Zr2AsTe2 (R-3m) / r2SCAN+rVV10 / unscreened plasma energy of free electrons 3.57 eV / least unscreened plasma energy over polarisations 1.84 eV / lowest plasmon 17.67 eV / sunlight absorbed by an opaque piece 57 % / daylight through a 10 nm film 37 % / width of hyperbolic range 0.09 eV
AcMg2In2 (I4/mmm) / r2SCAN meta-GGA / unscreened plasma energy of free electrons 3.72 eV / least unscreened plasma energy over polarisations 3.09 eV / lowest plasmon 11.38 eV / plasmonic quality −ε1/ε2 at 633 nm 0.13 / sunlight absorbed by an opaque piece 41 % / daylight through a 10 nm film 25 %
CaMg6Ag6 (Immm) / r2SCAN meta-GGA / unscreened plasma energy of free electrons 5.84 eV / least unscreened plasma energy over polarisations 5.51 eV / lowest plasmon 9.11 eV / plasmonic quality −ε1/ε2 at 633 nm 3.1 / sunlight absorbed by an opaque piece 15 % / daylight through a 10 nm film 43 %
LiMnH3 (Pmmn) / r2SCAN meta-GGA / unscreened plasma energy of free electrons 2.02 eV / least unscreened plasma energy over polarisations 0.99 eV / lowest plasmon 18.80 eV / sunlight absorbed by an opaque piece 65 % / daylight through a 10 nm film 55 % / width of hyperbolic range 0.00 eV
Ba2Au2In (C2/c) / r2SCAN meta-GGA / unscreened plasma energy of free electrons 2.73 eV / least unscreened plasma energy over polarisations 2.48 eV / lowest plasmon 7.47 eV / plasmonic quality −ε1/ε2 at 633 nm 0.58 / sunlight absorbed by an opaque piece 40 % / daylight through a 10 nm film 38 %
In2SnBi (Pmmn) / r2SCAN+rVV10 / unscreened plasma energy of free electrons 7.20 eV / least unscreened plasma energy over polarisations 6.07 eV / lowest plasmon 12.77 eV / plasmonic quality −ε1/ε2 at 633 nm 1.1 / sunlight absorbed by an opaque piece 19 % / daylight through a 10 nm film 12 %
La6P2Se3S (C2/m) / r2SCAN+rVV10 / unscreened plasma energy of free electrons 3.75 eV / least unscreened plasma energy over polarisations 3.37 eV / lowest plasmon 1.74 eV / width of clear window above plasmon 0.07 eV / sunlight absorbed by an opaque piece 53 % / daylight through a 10 nm film 79 %
YHfNi (P4/nmm) / r2SCAN meta-GGA / unscreened plasma energy of free electrons 3.26 eV / least unscreened plasma energy over polarisations 2.99 eV / lowest plasmon 13.44 eV / sunlight absorbed by an opaque piece 50 % / daylight through a 10 nm film 28 % / width of hyperbolic range 0.00 eV
Ta4W3Ru (Pmmm) / r2SCAN meta-GGA / unscreened plasma energy of free electrons 5.79 eV / least unscreened plasma energy over polarisations 5.51 eV / plasmonic quality −ε1/ε2 at 633 nm 0.06 / sunlight absorbed by an opaque piece 37 % / daylight through a 10 nm film 18 % / mean interband ε2 from 800 to 2500 nm 39
Y2PtGa3 (Cm) / r2SCAN meta-GGA / unscreened plasma energy of free electrons 3.42 eV / least unscreened plasma energy over polarisations 2.79 eV / lowest plasmon 14.15 eV / plasmonic quality −ε1/ε2 at 633 nm 0.08 / sunlight absorbed by an opaque piece 45 % / daylight through a 10 nm film 27 %
Ti2CuAl (P4/mmm) / r2SCAN meta-GGA / unscreened plasma energy of free electrons 4.59 eV / least unscreened plasma energy over polarisations 3.45 eV / lowest plasmon 16.03 eV / sunlight absorbed by an opaque piece 43 % / daylight through a 10 nm film 29 % / width of hyperbolic range 0.00 eV
Y6BiAs2Te3 (C2/m) / r2SCAN+rVV10 / unscreened plasma energy of free electrons 2.79 eV / least unscreened plasma energy over polarisations 2.31 eV / lowest plasmon 15.84 eV / sunlight absorbed by an opaque piece 62 % / daylight through a 10 nm film 56 % / width of hyperbolic range 0.00 eV
ScMgMo (P4/nmm) / r2SCAN meta-GGA / unscreened plasma energy of free electrons 3.98 eV / least unscreened plasma energy over polarisations 2.75 eV / lowest plasmon 11.13 eV / plasmonic quality −ε1/ε2 at 633 nm 0.22 / sunlight absorbed by an opaque piece 37 % / daylight through a 10 nm film 20 %
Ho2AlSi2 (Immm) / r2SCAN meta-GGA / unscreened plasma energy of free electrons 4.13 eV / least unscreened plasma energy over polarisations 3.19 eV / lowest plasmon 15.54 eV / sunlight absorbed by an opaque piece 49 % / daylight through a 10 nm film 22 % / width of hyperbolic range 0.00 eV
HfNiGa4 (Cmcm) / r2SCAN meta-GGA / unscreened plasma energy of free electrons 3.80 eV / least unscreened plasma energy over polarisations 3.35 eV / lowest plasmon 15.10 eV / sunlight absorbed by an opaque piece 38 % / daylight through a 10 nm film 13 % / width of hyperbolic range 0.00 eV
Sr5AgIn4 (P4/mmm) / r2SCAN meta-GGA / unscreened plasma energy of free electrons 4.91 eV / least unscreened plasma energy over polarisations 4.32 eV / lowest plasmon 9.99 eV / plasmonic quality −ε1/ε2 at 633 nm 0.86 / sunlight absorbed by an opaque piece 34 % / daylight through a 10 nm film 42 %